- (010)-oriented ordered IrSb0.125As2.875 surface [Pm, No. 6]: r²SCAN surface energy γ 1.20 J/m²
- (103)-oriented C3HfTa2 surface [Immm, No. 71]: r²SCAN surface energy γ 1.78 J/m²
- Mg2ZrIr3 [Cmmm], (110) surface: r²SCAN surface energy γ 2.23 J/m²
- Ca32ZrTi7N32 [P1], (111) surface: r²SCAN (remark: may be polar) surface energy γ 1.26 J/m²
- (100)-oriented L12 Al3Sc surface: r²SCAN surface energy γ 1.44 J/m²
- (010)-oriented La5Pb4 surface [Pnma, No. 62]: r2SCAN+rVV10 surface energy γ 0.95 J/m²
- (211)-oriented Be2PtTa2 surface [P4/mbm, No. 127]: r²SCAN surface energy γ 2.95 J/m²
- (10-12)-oriented Ca4H14Mg3 surface [P-62m, No. 189]: r²SCAN surface energy γ 0.68 J/m²
- Bi4GeTe7 [P-3m1], (0001) surface: r2SCAN+D4 surface energy γ 0.13 J/m²
- (110)-oriented Ag8Se surface [I4/mmm, No. 139]: r²SCAN surface energy γ 0.77 J/m²
- (210)-oriented FeNb6Rh surface [Pm-3, No. 200]: r2SCAN+rVV10 surface energy γ 2.93 J/m²
- PtICl [P-1], (010) surface: r2SCAN+rVV10 surface energy γ 0.15 J/m²
- (211)-oriented CrNb4Si3 surface [I4/mcm, No. 140]: r²SCAN surface energy γ 2.45 J/m²
- (211)-oriented AlInSe4Zn surface [I-4, No. 82]: r2SCAN+rVV10 surface energy γ 0.70 J/m²
- (010)-oriented olivine GeLiO4Sc surface: r²SCAN surface energy γ 1.06 J/m²
- TaB [Cmcm], (111) surface: r²SCAN surface energy γ 3.31 J/m²